First-principles data

With r2SCAN, we obtain for FeGeSi30 (space group No. 1) a bulk modulus of 96 GPa.

With r2SCAN+rVV10, we obtain for ScTe (space group P4/nmm) a bulk modulus of 60 GPa.

With r2SCAN, we obtain for K5Li3Ba4Mg4H24 (space group R3m) a density of 2.60 g/cm³, an energy above competing phases of 65 meV/atom and a cohesive energy of 2.42 eV/atom.

With r2SCAN+rVV10, we obtain for KHf3N4 (space group No. 194) a net magnetic moment of 0.00 μB per atom.

Calculations on the (21-30) YZrRe3Os surface (space group No. 187) with r2SCAN yield a surface energy of 2.65 J/m².

Calculations on the (10-13) surface of cesium nitrite (CsNO2) (space group No. 152) with r2SCAN (remark: perhaps lowered by a distortion) yield a surface energy of 0.14 J/m².

With r2SCAN, we obtain for BaNbF7 (space group No. 205) a bulk modulus of 53 GPa.

With r2SCANh, we obtain for ordered Sr8BiZr1.5Ti5.5O24 (space group No. 1) a formation energy of -3.28 eV per atom.